First-principles data

Calculations on antipolar orthorhombic (Pbca) ZrO2 with N on 1.56% of the anion sites and Cl on 1.56% of the anion sites (stress-free, Zr32O62NCl cell) with r²SCAN+rVV10 (remark: not checked against measurements) yield a smallest pseudocubic lattice constant of 5.052 Å, an intermediate pseudocubic lattice parameter of 5.103 Å and a length of the longest pseudocubic cell edge of 5.276 Å. Calculations on the etch step (*Ge)(*GeH)2GeF + HF(g) → (*GeH)2GeF2 + *GeH (HF breaking the Ge-Ge back bond) on H/Ge(110) at a coverage of one H on every top-layer Ge atom (1.36 nm² cell) with rev-vdW-DF2//r²SCAN+rVV10 (remark: r2SCAN+rVV10 missed its lab check on barriers) yield an E(TS) − E(adsorbed reactants) of 1.63 eV, a ΔE‡ measured from the separated reactants of 1.24 eV and a reverse barrier height of 1.26 eV. Calculations on an O atom (bonded to 3 Hf at 2.04 to 2.28 Å; 3.4 Å from the defect's centre; 5.2 Å into the amorphous HfO2 from the electrode's outer plane) at N on O's site (2.4 Å into the amorphous HfO2 from the electrode's outer plane) in a stack of TiN(001)/amorphous HfO2/TiN(001) with PBEsol ΔSCF on r²SCAN geometries (remark: atoms' shifts narrowly missed their lab check; one small model of the interface; the stack has a lower, rebuilt form; includes a wider rearrangement of the stack; the oxide's binding energies are probably too high) yield an O 1s BE (vs. EF, calibrated to one measured line) of 531.20 eV. Calculations on the aqueous oxidation of the Si-Si bond of SiF3-Si(GeH3)3 (a cluster model of SiGe) by HO2⁻ (3 further explicit waters, etchant at 1 mol/L, multistep oxidation) with LC-ωPBE-D3(BJ)/SMD//B3LYP-D4 (remark: this method missed its lab check; no saddle was found, so a constrained structure stands in for it) yield a ΔG‡(TS1) vs. separated reactants (Si–O formation, 25 °C) of 30.9 kJ/mol.